| compound | case | theory | smallest-magnitude principal component of the carbon-13 HFC tensor [MHz] | ¹³C hyperfine principal value A_2 (intermediate in magnitude) [MHz] | A(¹³C) principal value (largest in magnitude) [MHz] | core contribution to A_iso(¹³C) [MHz] |
|---|---|---|---|---|---|---|
| zinc blende SiC | Mg atom occupying a Si lattice site (Mg_Si), 3C polytype, charge 0, spin 1, about C3v symmetry, nucleus: C with 3 Si at 1.84 to 1.86 Å and 1 Mg at 2.14 Å, with the most spin, mean of 3 alike | HSE | 0.11 | -1.31 | 60.8 | -24.2 |